Lu₄N₂O₃ in C2/m / MACE-MPA-0 (machine-learned potential) / wavenumber of the lowest-lying optical phonon at the Brillouin zone centre (negative if imaginary): 73.74 cm^-1
N₂SrTi in P4/nmm / r2SCAN meta-GGA / wavenumber of the lowest-lying optical phonon at the Brillouin zone centre (negative if imaginary): 113.2 cm^-1 / average lattice thermal conductivity at 300 K: 11.04 W m-1 K-1 / 300 K lattice thermal conductivity (LTC) transverse to the c axis: 11.56 W m-1 K-1 / phonon thermal conductivity along the c-axis at 300 K: 9.990 W m-1 K-1 / mean phonon thermal conductivity κ_ph at 300 K, excluding phonon-isotope scattering: 11.12 W m-1 K-1